Computed values

Co1 Ir1 Mn1 Pb1 [F-43m], external pressure of 12 GPa | hybrid DFT (HSE06) | lowest optical phonon at the zone centre (negative if imaginary): 160.5 cm⁻¹